Computed values

formula  symmetry  case  method  remark  result
trigonal Mg<sub>3</sub>Ag<sub>2</sub>Ga<sub>4</sub>Al<sub>2</sub>(0001) surface  P-3m1  12.2-Å-thick slab  DFT (LDA)  doubtful: it includes the strain energy of another functional's geometry  surface formation energy 0.83 J/m2
tetragonal Y<sub>4</sub>AgIn(110) surface  P4/mmm  5.0-Å-thick slab  HISS  -  DOS near E<sub>F</sub> (about ±0.2 eV) 1.034 states/eV per atom